Computed values

At the transition-state theory on HSE06-D3(BJ)//r2SCAN+rVV10 level, MoO2Cl2 adsorbed on a full inhibitor layer of tris(dimethylamino)(methyl)silane (bound by SiMe(NMe2)3 + H* → SiC5H15N2* + C2H7N; 1.8 per nm²), less one molecule per cell, on amorphous Al<sub>2</sub>O<sub>3</sub> film surface with an areal OH density of 7.2/nm² (1.11 nm² cell) (remark: not checked against measurements; one patch of a glass that a learned potential made; the slab has a lower form; with estimated vibrations) shows an Arrhenius E<sub>a</sub> for molecular desorption at 400 °C of 1.51 eV, a log10 of the molecular desorption rate constant in s⁻¹ at 250 °C of 3.3, a log10 of the molecular desorption rate constant in s⁻¹ at 400 °C of 6.6 and a log10 of the molecular desorption rate constant in s⁻¹ at 550 °C of 8.6.
According to transition-state theory on rev-vdW-DF2//r2SCAN+rVV10, bis(ethylcyclopentadienyl)ruthenium adsorbed on a full inhibitor layer of butanethiol (bound by BuSH → C4H9* + S* + ½ H2; 2.7 per nm²), less one molecule per cell, on bare W(110) (1.48 nm² cell) (remark: not checked against measurements; with estimated vibrations) has an Arrhenius E<sub>a</sub> for molecular desorption at 250 °C of 1.66 eV, a log10 of the molecular desorption rate constant in s⁻¹ at 150 °C of -1.2, a log10 of the molecular desorption rate constant in s⁻¹ at 250 °C of 2.7 and a log10 of the molecular desorption rate constant in s⁻¹ at 350 °C of 5.2.
According to transition-state theory on ωB97M-V//r2SCAN+rVV10, MoO2Cl2 adsorbed on a full inhibitor layer of acetylacetone (enol) (bound by Hacac → C5H7O2* + H*; 0.7 per nm²) on amorphous SiO<sub>2</sub> film surface with an areal OH density of 4.1/nm² (1.45 nm² cell) (remark: not checked against measurements; one patch of a glass that a learned potential made; the slab has a lower form; with estimated vibrations) has an Arrhenius E<sub>a</sub> for molecular desorption at 400 °C of 0.79 eV, a log10 of the molecular desorption rate constant in s⁻¹ at 250 °C of 8.8, a log10 of the molecular desorption rate constant in s⁻¹ at 400 °C of 10.5 and a log10 of the molecular desorption rate constant in s⁻¹ at 550 °C of 11.6.
At the transition-state theory on HSE06-D3(BJ)//r2SCAN+rVV10 level, H2O adsorbed on a full inhibitor layer of benzotriazole (bound by benzotriazole + NH2* → C6H4N3* + NH3; 3.4 per nm²) on amorphous Si<sub>3</sub>N<sub>4</sub> surface with 4.3 NH<sub>2</sub> nm⁻² and 4.3 NH nm⁻² (1.16 nm² cell) (remark: r2SCAN+rVV10 missed its lab check on layers' densities and losses; one patch of a glass that a learned potential made; the slab has a lower form) shows an Arrhenius E<sub>a</sub> for molecular desorption at 250 °C of 0.45 eV, a log10 of the molecular desorption rate constant in s⁻¹ at 150 °C of 10.4, a log10 of the molecular desorption rate constant in s⁻¹ at 250 °C of 11.4, a log10 of the molecular desorption rate constant in s⁻¹ at 350 °C of 12.1 and a log10 of the molecular desorption rate constant in s⁻¹ at 450 °C of 12.6.
At the transition-state theory on rev-vdW-DF2//r2SCAN+rVV10 level, H2O adsorbed on a full inhibitor layer of aniline (bound by aniline → C6H6N* + ½ H2; 1.9 per nm²) on bare Ru(0001) surface (1.57 nm² cell) (remark: r2SCAN+rVV10 missed its lab check on layers' densities and losses) shows an Arrhenius E<sub>a</sub> for molecular desorption at 250 °C of 0.75 eV, a log10 of the molecular desorption rate constant in s⁻¹ at 150 °C of 7.9, a log10 of the molecular desorption rate constant in s⁻¹ at 250 °C of 9.6, a log10 of the molecular desorption rate constant in s⁻¹ at 350 °C of 10.8 and a log10 of the molecular desorption rate constant in s⁻¹ at 450 °C of 11.6.
According to transition-state theory on optB88-vdW//r2SCAN+rVV10, MoOCl4 adsorbed on a full inhibitor layer of trimethoxy(propyl)silane (bound by Si(nPr)(OMe)3 → SiC5H13O2* + CH2O* + ½ H2; 2.0 per nm²), less one molecule per cell, on bare Mo(110) surface (1.54 nm² cell) (remark: not checked against measurements; its electronic state is in doubt; with estimated vibrations) has an Arrhenius E<sub>a</sub> for molecular desorption at 400 °C of 6.07 eV, a log10 of the molecular desorption rate constant in s⁻¹ at 250 °C of -41.0, a log10 of the molecular desorption rate constant in s⁻¹ at 400 °C of -27.9 and a log10 of the molecular desorption rate constant in s⁻¹ at 550 °C of -19.6.
At the transition-state theory on r2SCAN+rVV10 level, MoCl5 adsorbed on a full inhibitor layer of (dimethylamino)trimethylsilane (bound by SiMe3(NMe2) + H* → SiC3H9* + C2H7N; 2.5 per nm²), less one molecule per cell, on amorphous HfO<sub>2</sub> film surface with an areal OH density of 6.7/nm² (1.19 nm² cell) (remark: not checked against measurements; one patch of a glass that a learned potential made; with estimated vibrations) shows an Arrhenius E<sub>a</sub> for molecular desorption at 400 °C of 2.17 eV, a log₁₀ of the Arrhenius prefactor for desorption of the intact molecule, in s⁻¹, at 400 °C of 19.1, a log10 of the molecular desorption rate constant in s⁻¹ at 250 °C of -1.9, a log10 of the molecular desorption rate constant in s⁻¹ at 400 °C of 2.8 and a log10 of the molecular desorption rate constant in s⁻¹ at 550 °C of 5.7.